trigonal CuSnSb [P3m1], (11$\bar{2}$0) slab, 8.1 Å thin film / DFT (PBEsol) / mean density of states in a window of roughly ±0.2 eV centred on E$_{F}$: 0.633 states/eV per atom
hexagonal La$_{3}$RhPt$_{2}$In$_{3}$ [P$\bar{6}$2m], (10$\bar{1}$0) slab, 6.6 Å thin film / hybrid DFT (HSE06) / mean density of states in a window of roughly ±0.2 eV centred on E$_{F}$: 0.507 states/eV per atom
CoZnSn, (100)-oriented film, approximately 10 Å thick, indexed in the unit cell of the ordered structure / hybrid DFT (HSE06) (remark: doubtful: a missing or small moment may come from starting with too little spin, or none) / mean density of states in a window of roughly ±0.2 eV centred on E$_{F}$: 0.299 states/eV per atom
trigonal TiWN$_{2}$ [P3m1] / DFT (PBEsol) / mean density of states in a window of roughly ±0.2 eV centred on E$_{F}$: 0.606 states/eV per atom
monoclinic Cu$_{2}$InSeS$_{2}$ [Cc], (010) slab, 17.4 Å thin film / r²SCAN+D3(BJ)-ATM / mean density of states in a window of roughly ±0.2 eV centred on E$_{F}$: 0.550 states/eV per atom
CoAuIn [P3m1], (11-20) surface, 8.9 Å film / HSEsol / mean density of states in a window of roughly ±0.2 eV centred on E$_{F}$: 0.289 states/eV per atom / spin polarization near E$_{F}$: -0.61 % / maximum local spin moment: 2.014 μ_B
hexagonal CrPt$_{3}$ [P6$_{3}$/mmc], (0001) slab, 6.7 Å thin film / DFT (r2SCAN) / mean density of states in a window of roughly ±0.2 eV centred on E$_{F}$: 1.217 states/eV per atom / spin polarization near E$_{F}$: 46.48 % / maximum local spin moment: 3.673 μ_B
Hf2CuIn [I4/mmm], (100) surface, 11.0 Å film / hybrid DFT (HSE06) / mean density of states in a window of roughly ±0.2 eV centred on E$_{F}$: 0.632 states/eV per atom
hexagonal CaMg$_{6}$Zn$_{6}$ [P6/mmm], (10$\bar{1}$1) slab, 4.2 Å thin film / DFT (r2SCAN) / mean density of states in a window of roughly ±0.2 eV centred on E$_{F}$: 0.511 states/eV per atom
Hf4Fe, (100) film, about 12 Å thick / DFT (r2SCAN) / mean density of states in a window of roughly ±0.2 eV centred on E$_{F}$: 0.931 states/eV per atom / spin polarization near E$_{F}$: -0.69 % / maximum local spin moment: 1.150 μ_B
tetragonal GaGe$_{2}$Bi [I$\bar{4}$2d], (110) slab, 4.2 Å thin film / DFT (PBEsol) / mean density of states in a window of roughly ±0.2 eV centred on E$_{F}$: 0.309 states/eV per atom
tetragonal Hf$_{2}$CN [I4$_{1}$/amd], (001) slab, 9.1 Å thin film / DFT (r2SCAN) / mean density of states in a window of roughly ±0.2 eV centred on E$_{F}$: 0.153 states/eV per atom
L10 AuCu [P4/mmm], (101) surface, 15.5 Å film / WC (remark: doubtful) / mean density of states in a window of roughly ±0.2 eV centred on E$_{F}$: 0.291 states/eV per atom
tetragonal Ti$_{4}$MoCo$_{3}$ [P4/mmm] / DFT (r2SCAN) / mean density of states in a window of roughly ±0.2 eV centred on E$_{F}$: 0.904 states/eV per atom
tetragonal WRh$_{2}$Cu [I4/mmm] / MS1 / mean density of states in a window of roughly ±0.2 eV centred on E$_{F}$: 0.422 states/eV per atom / Fermi-surface average of v$_{F}$: 5.774 10⁵ m/s
tetragonal Co$_{3}$Ga$_{2}$Al [P4/mmm], (110) slab, 6.0 Å thin film / DFT (r2SCAN) / mean density of states in a window of roughly ±0.2 eV centred on E$_{F}$: 0.779 states/eV per atom
monoclinic NbW$_{2}$S$_{5}$Te [Cm], 2D sheet, 2L / DFT (r2SCAN) / mean density of states in a window of roughly ±0.2 eV centred on E$_{F}$: 0.333 states/eV per atom
triclinic Pd$_{8}$GaTe$_{2}$ [P$\bar{1}$], (100) slab, 8.1 Å thin film / hybrid DFT (HSE06) / mean density of states in a window of roughly ±0.2 eV centred on E$_{F}$: 0.339 states/eV per atom
Co2PtNi2 [I4/mmm], (110) surface, 7.3 Å film / hybrid DFT (HSE06) (remark: doubtful: the run may have ended in a false, metastable or unconverged electronic or spin state) / mean density of states in a window of roughly ±0.2 eV centred on E$_{F}$: 0.217 states/eV per atom / spin polarization near E$_{F}$: 13.70 % / maximum local spin moment: 2.295 μ_B
monoclinic V$_{4}$Rh [C2/m], (001) slab, 10.5 Å thin film / HISS / mean density of states in a window of roughly ±0.2 eV centred on E$_{F}$: 0.648 states/eV per atom
tetragonal La$_{5}$As$_{4}$S [I4/mmm], (110) slab, 12.1 Å thin film / hybrid DFT (HSE06) / mean density of states in a window of roughly ±0.2 eV centred on E$_{F}$: 0.201 states/eV per atom
trigonal CoCu$_{2}$Al$_{3}$ [P3m1], (11$\bar{2}$0) slab, 4.1 Å thin film / hybrid DFT (HSE06) / mean density of states in a window of roughly ±0.2 eV centred on E$_{F}$: 0.288 states/eV per atom / spin polarization near E$_{F}$: -6.00 % / maximum local spin moment: 1.821 μ_B
Ru2CuAl3 [Pmma], (100) surface, 10.4 Å film / DFT (PBEsol) / mean density of states in a window of roughly ±0.2 eV centred on E$_{F}$: 0.685 states/eV per atom
SrAu3 [R-3m], (11-20) surface, 9.3 Å film / DFT (r2SCAN) / mean density of states in a window of roughly ±0.2 eV centred on E$_{F}$: 0.260 states/eV per atom